{"formula": "Nb at the Σ5 symmetric tilt grain boundary on the (210) plane with [001] tilt axis in fcc Cu", "case": "Cu substitutional site, 1.1 Å off the boundary plane, 1 solute/0.86 nm²", "xc": "r2SCAN", "remark": "this method missed its lab check", "segregation energy from a substitutional site in bulk Cu (negative if bound) [eV]": -0.02}
{"formula": "F segregated to the coincidence interface between Cu(111) and C-terminated 3C-SiC(-1-1-1)", "case": "solute substitution for Cu at a distance of 3.0 Å from the interface plane, one solute per 0.72 nm², 13:9 surface-cell coincidence, 13.9° rotation, strain on SiC -1.4% and -1.4%", "xc": "r2SCAN", "remark": "not checked against measurements; an idealized interface, with no sites tried inside the SiC", "segregation energy from a substitutional site in bulk Cu (negative if bound) [eV]": -0.06}